| compound | system | theory | remark | core-level C 1s binding-energy shift (relative to C bonded to 2 C and Si in gaseous SiPh(OMe)3) [eV] |
|---|---|---|---|---|
| amorphous SiO2 with 4.1 OH per nm² | C atom (in a molecule with no bond to the surface; bonded to 2 C and Si) of intact adsorbed SiPh(OMe)3, coverage 0.69 per nm² | PBEsol ΔSCF on r2SCAN+rVV10 geometries | not checked against measurements; one small patch, and a learned potential made the glass; the surface is metastable, as it has a lower form | -0.24 |